DFT results

rev-vdW-DF2 run on bilayer of α-In2Se3 (fourfold side up) on α-In2Se3 (fourfold side down) in AbBcA AcBbA stacking, biaxial strain of +4%, stacking sequence read from the bottom up, capital letters denote anions (remark: not checked against measurements; rough, as the gap is nearly or fully closed; sensitive to the choice of valence shells) finished: ΔE vs. AbBcA BaCcB stacking = 140.56 meV per unit cell, spacing of the atomic planes bounding the van der Waals gap = 3.796 Å